Calculated properties

crystal; space group; system; method; result
CoPt₃Ni₄; P4/mmm, No. 123; substitutional manganese on the platinum site (site 2 of 2), 16.7% Mn; r²SCAN; "lattice parameter along the a axis 2.652 Å; c lattice constant 14.15 Å; mean dopant-site bond length (CN = 12) 2.630 Å; change in average atomic volume -0.776 %"
Nb3Ni; Pm-3n; Pt substituting for Ni, 1 in 8; r²SCAN; "lattice parameter along the a axis 5.084 Å; mean dopant-site bond length (CN = 12) 2.878 Å; change in average atomic volume 0.834 %"
Zr3VTe8; R-3m; As substituting for Te (next to 1 V and 2 Zr), 1 in 16; rVV10; "lattice parameter along the a axis 7.840 Å; c lattice constant 20.82 Å; mean dopant-site bond length (CN = 3) 2.625 Å; change in average atomic volume -1.195 %"
Mg3Pb3P2TeO14; P321; F substituting for O (site 3 of 3), 1 in 28; HSE06; "lattice parameter along the a axis 8.477 Å; c lattice constant 5.296 Å; mean distance between the dopant and the closest atom 1.616 Å; change in average atomic volume 2.116 %"
Cd₂ZnTe₃; P1, No. 1; -; r²SCAN; "lattice parameter along the a axis 4.522 Å; lattice parameter b 7.871 Å; c lattice constant 11.99 Å"
Rh4Co5; I4/mmm; -; r²SCAN; "lattice parameter along the a axis 7.793 Å; c lattice constant 3.703 Å"
AgInGeSe₄; I4̄, No. 82; -; r²SCAN; "lattice parameter along the a axis 5.832 Å; c lattice constant 10.99 Å"
MgCdZn₄O₆; Pm, No. 6; -; r²SCAN; "lattice parameter along the a axis 5.668 Å; lattice parameter b 3.270 Å; c lattice constant 8.068 Å"
BaSc₂S₃; P3̄m1, No. 164; -; r²SCAN; "lattice parameter along the a axis 3.848 Å; c lattice constant 10.06 Å; density 4.165 g/cm3; mean NN distance 2.710 Å; minimum interatomic distance 2.623 Å"
ilmenite-type zinc metasilicate; R3̄, No. 148; substitutional germanium on the silicon site, 12.5% Ge; HSE06; "lattice parameter along the a axis 4.772 Å; c lattice constant 13.83 Å; mean dopant-site bond length (CN = 6) 1.880 Å; change in average atomic volume 1.308 %"
ordered AlP₀.₅Sb₀.₅; Pmc2₁, No. 26; -; r²SCAN; "lattice parameter along the a axis 4.098 Å; lattice parameter b 7.118 Å; c lattice constant 6.755 Å"
3R delafossite YCuO₂; -; substitutional bromine on the oxygen site, 1 in 14; r²SCAN; "lattice parameter along the a axis 3.553 Å; c lattice constant 17.24 Å; mean distance between the dopant and the closest atom 2.141 Å; change in average atomic volume 2.633 %"